Relaxed structures from a DFT study of the gas-phase ligand exchange Rh(hfac)(CO)2 + Zn(C2H5)2 → Rh(C2H5)(CO)2 + Zn(C2H5)(hfac); hfac: hexafluoroacetylacetonate

They can include metastable forms and fragments. Learned potentials proposed many of the starting structures.

The products' complex (11 C, 6 F, 11 H, 4 O, 1 Rh and 1 Zn atoms, singlet), relaxed in ωB97X-D3(BJ):
34
pbc="F F F"
Rh -1.989 0.841 -1.558
C -3.694 0.747 -0.731
O -4.679 0.704 -0.159
C -1.932 2.769 -1.508
O -1.869 3.899 -1.382
O 0.594 -1.465 0.577
C 1.4 -1.504 1.544
C 1.929 -0.433 2.274
H 2.619 -0.636 3.088
C 1.59 0.896 1.979
O 0.815 1.318 1.084
C 2.216 2.031 2.826
F 2.893 2.873 2.032
F 3.063 1.571 3.76
F 1.249 2.721 3.447
C 1.82 -2.945 1.922
F 2.665 -2.98 2.963
F 0.736 -3.666 2.243
F 2.424 -3.532 0.878
Zn -0.194 0.17 -0.194
C -1.9 -1.276 -1.55
H -0.888 -1.691 -1.706
H -2.39 -1.382 -2.54
C -2.63 -2.146 -0.522
H -2.193 -2.051 0.486
H -3.697 -1.887 -0.437
H -2.575 -3.215 -0.792
C 0.044 0.768 -2.348
H -0.44 0.497 -3.31
H 0.713 -0.109 -2.196
C 0.904 2.026 -2.509
H 0.324 2.859 -2.933
H 1.311 2.378 -1.547
H 1.76 1.849 -3.182
